MnMg₂K₃F₉ (space group P3̄m1) by r2SCAN+U -> electron effective mass for density of states calculations 0.34 m_0, effective density of states in the conduction band at 300 K 4.9e+18 cm⁻³, energy offset of the next same-spin conduction band 2.86 eV, spin splitting between the conduction band edges 0.34 eV, mh* 18 m_0, hole density-of-states effective mass 21 m_0
C₈H₂₀Ga₂O₂ (space group P1̄) by r2SCAN+rVV10 -> electron effective mass for density of states calculations 0.77 m_0, effective density of states in the conduction band at 300 K 1.7e+19 cm⁻³, gap to the next-higher conduction band 0.63 eV, mh* 7.8 m_0, hole density-of-states effective mass 6.4 m_0, Nv at 300 K 4e+20 cm⁻³
CoTeO3 (space group Pnma) by r2SCAN+U -> electron effective mass for density of states calculations 9.2 m_0, effective density of states in the conduction band at 300 K 7e+20 cm⁻³, energy offset of the next same-spin conduction band 0.00 eV, mh* 2.3 m_0, hole density-of-states effective mass 3.4 m_0, Nv at 300 K 1.6e+20 cm⁻³
ordered Ge₀.₃₁₂₅Si₀.₆₈₇₅ (space group P1) by r²SCAN -> electron effective mass for density of states calculations 1.2 m_0, effective density of states in the conduction band at 300 K 3.2e+19 cm⁻³, gap to the next-higher conduction band 0.15 eV, mh* 0.32 m_0, hole density-of-states effective mass 0.79 m_0, Nv at 300 K 1.7e+19 cm⁻³
LiAuS (space group Fddd) by r²SCAN -> electron effective mass for density of states calculations 0.25 m_0, effective density of states in the conduction band at 300 K 3e+18 cm⁻³, gap to the next-higher conduction band 0.69 eV, mh* 0.78 m_0, hole density-of-states effective mass 1.5 m_0, Nv at 300 K 4.4e+19 cm⁻³
SrGeAs2 (space group C2/c) by r2SCAN+rVV10 -> electron effective mass for density of states calculations 0.64 m_0, effective density of states in the conduction band at 300 K 1.3e+19 cm⁻³, gap to the next-higher conduction band 0.00 eV, mh* 1.2 m_0, hole density-of-states effective mass 2.3 m_0, Nv at 300 K 9e+19 cm⁻³
TiRbF₅ (space group Imma) by r²SCAN -> electron effective mass for density of states calculations 16 m_0, effective density of states in the conduction band at 300 K 1.5e+21 cm⁻³, gap to the next-higher conduction band 0.02 eV, mh* 5.0 m_0, hole density-of-states effective mass 8.9 m_0, Nv at 300 K 6.6e+20 cm⁻³
CaHCl3 (space group P21/c) by r2SCAN+rVV10 -> electron effective mass for density of states calculations 13 m_0, effective density of states in the conduction band at 300 K 1.2e+21 cm⁻³, gap to the next-higher conduction band 0.00 eV, mh* 3.2 m_0, hole density-of-states effective mass 4.5 m_0, Nv at 300 K 2.4e+20 cm⁻³